Computed values

GdYBr6 (C2); r²SCAN+rVV10; energy above hull (E_hull) 14 meV per atom; cohesive energy per atom 4.30 eV/atom; mass density 4.32 g cm⁻³